Q: What does HSE06 give for n-type carriers in SmOBr (space group P4/nmm, #129)?
A: The highest power factor over relaxation time (with a coefficient of at least 100 microvolt per K, 300 K) is 3.5 ×10¹⁰ W/(m K² s).